DFT results

Q: What does HSE06 hybrid DFT give for monoclinic Sr$_{3}$Al$_{2}$Bi$_{4}$(110) surface (space group C2/c, monoclinic) (Bi-terminated, with Al beneath, from the bulk band edges)?
A: The electron affinity (EA) is 2.78 eV.

Q: What does r2SCAN+rVV10 give for monoclinic C$_{4}$H$_{14}$CdCl$_{4}$N$_{2}$(010) surface (space group P2$_{1}$/c, monoclinic) (Cl-terminated, with H beneath, from the bulk band edges)?
A: The electron affinity (EA) is 3.05 eV.

Task: estimate the r2SCAN+U result for tetragonal BaYFe$_{2}$O$_{5}$(103) surface (space group P4/mmm, tetragonal) (terminated by 0.5 O (out of YO), with O, Ba and Fe beneath, from the bulk band edges).
Answer: electron affinity (EA) 2.37 eV

Task: estimate the r2SCAN+rVV10 result for orthorhombic ordered CdTe$_{0.75}$S$_{0.25}$(010) surface (space group Pmm2, orthorhombic) (CdTe-terminated, with CdTe and CdS beneath, from the bulk band edges).
Answer: electron affinity (EA) 4.49 eV

Q: What does HSE06 hybrid DFT give for monoclinic K$_{4}$Mo$_{2}$O$_{6}$S$_{2}$·3H$_{2}$O(110) surface (space group C2/c, monoclinic) (H-terminated, with O beneath, from the bulk band edges)?
A: The electron affinity (EA) is 2.16 eV.

Task: estimate the HSE06 hybrid DFT result for hexagonal Sn$_{6}$SiO$_{8}$(11$\bar{2}$0) surface (space group P6$_{3}$mc, hexagonal) (terminated by 2 Sn, with O beneath, from the bulk band edges).
Answer: electron affinity (EA) 3.18 eV

Q: What does r2SCAN+rVV10 give for tetragonal ordered Hg$_{0.25}$Cd$_{0.75}$Te(001) surface (space group I$\bar{4}$2m, tetragonal) (terminated by a half-occupied layer of Cd, with 2 Te beneath, from the bulk band edges)?
A: The electron affinity (EA) is 4.44 eV.

Task: estimate the HSE06 hybrid DFT result for the (101) surface of HfTi2Pd4Sb4 (space group I-42m) (ending in Pd over TiSb, from the bulk band edges).
Answer: electron affinity (EA) 3.56 eV